Computed values

With r²SCAN+rVV10, we obtain for rhombohedral RhTe₆I₃ in R3̄c a highest phonon frequency of 202 cm-1, a mean phonon frequency of 106 cm-1, a Debye temperature of the mean phonon frequency of 202 K, a widest phonon gap of 21 cm-1, a zero point energy of 19.6 meV/atom and an isochoric specific heat at 298 K of 0.194 J/(g K).

With r²SCAN with spin–orbit coupling, we obtain for electrons in BiOSe in I4/mmm (remark: The undoped crystal's own electrons and holes change the coefficient by 10 μV/K or more up to 10¹⁸ per cm³ at 600 K and up to 10¹⁹ at 900 K, and the second set's often at heavier doping and lower temperature too. Those values hang on the gap, and on giving electrons and holes the same relaxation time. r2SCAN usually makes a gap too narrow. HSE06 gives these bands a gap of 0.86 eV) a Seebeck coefficient at 900 K (doping 1e+18 per cm³) of -166 μV/K, a Seebeck coefficient at 900 K (doping 1e+19 per cm³) of -243 μV/K, a Seebeck coefficient at 900 K (doping 1e+20 per cm³) of -221 μV/K and a Seebeck coefficient at 900 K (doping 1e+21 per cm³) of -76 μV/K.